Compound, Space group, Case, Theory, Result
TaGa3, I4/mmm, "wavelength: 633, thickness: 10", PBE, CIELAB b* -5; metric chroma (C*) 5; solar absorptance of a flat surface 44 %; visible light transmittance of a 10 nm thick film 10 %; width of the spectral range with hyperbolic behavior 0.00 eV
KAu(IO3)4, P1, -, r2SCAN+rVV10, magnetic moment 0.00 μB/atom